First-principles data

Q: What does RPBE on r²SCAN geometries give for a Co_Si center in TiSi in Pnma?
A: The atomic magnetic moment of cobalt is 0 Bohr magnetons.

Q: What does PBEsol on r²SCAN geometries give for a Co_Mo center in Mo3Si in Pm-3n?
A: The atomic magnetic moment of cobalt is 0 Bohr magnetons.